Compound, Space group, Case, Functional, Remark, Result
tetragonal YRu2Si2, "I4/mmm, no. 139", at 8 GPa, GGA-PBEsol, -, lowest optical-branch frequency at the BZ center (negative for an imaginary mode) 156.9 1/cm
tetragonal TiCo2Pd, "P4mm, no. 99", -, EAM (force field), without LO-TO splitting, ω_max(Γ) 285 1/cm
cubic SrNbO3, -, -, vdW-DF-cx, -, calculated E_gap 0.00 eV
monoclinic YGa2AlN4, "P2/m, no. 10", -, LDA, -, incompressibility 193 GPa
cubic Na2TaVO6, "Fm-3m, no. 225", at 12 GPa, r²SCAN, -, calculated Eg^dir 1.074 eV
tetragonal Cd5S2Se2Te, "I-4m2, no. 119", -, PET-MAD-S 1.6 (machine-learned potential), -, average volume per atom 28.6 Å³/atom
hexagonal HfZrNi6, "P-6m2, no. 187", -1.5% biaxial strain in the (10-10) plane, GGA-PBEsol, -, length of lattice vector c 4.178 Å; crystal density 10.51 g/cc; mean distance to the closest neighbouring atom 2.470 Å; smallest first-neighbour distance of zirconium 2.572 Å; longest Zr–X distance (X = first-shell neighbor) 2.641 Å; out-of-plane strain normal to (10-10) 1.329 %
orthorhombic InGa4P5, "Imm2, no. 44", +1.5% uniaxial strain along [100], GGA-PBE, -, lattice constant a 4.010 Å; unit cell dimension b 19.78 Å; length of lattice vector c 5.560 Å; crystal density 4.130 g/cc; mean distance to the closest neighbouring atom 2.401 Å; smallest first-neighbour distance of phosphorus 2.382 Å
rhombohedral InAlO3, "R3c, no. 161", -, WC, doubtful, harmonic average of the effective mass of holes over crystal directions 2.737 m₀
trigonal In3ScN4, "P3m1, no. 156", -, GGA-PBEsol, without LO-TO splitting, ω_max(Γ) 615 1/cm
trigonal SbAlNAs, "P3m1, no. 156", -, GGA-PBE, -, ΔEf 0.03 eV/atom
hexagonal PbSnAs2, "P-6m2, no. 187", -, WC, doubtful, DOS near EF (about ±0.2 eV) 0.236 states/eV per atom
rhombohedral WNb2Mo3Co7, "R3m, no. 160", -, GGA-PBE, -, DOS near EF (about ±0.4 eV) 1.216 states/eV per atom; spin polarisation near the Fermi level -8.72 %; maximum site-projected spin moment 1.249 Bohr magnetons
monoclinic ScInN2, "Cm, no. 8", -, GGA-PBEsol, -, harmonic average of the effective mass of holes over crystal directions 0.681 m₀
orthorhombic Ti2WGe6, "C222, no. 21", -, MACE-MPA-0 (machine-learned potential), -, incompressibility 154 GPa
monoclinic HfTi3O8, "P2/m, no. 10", -1% biaxial strain in the (100) plane, SevenNet-0+D3(BJ) (machine-learned potential), -, ΔE vs. the undeformed cell 1.810 meV atom⁻¹; average in-plane stress (σxx + σyy)/2 (tensile > 0) -2.634 GPa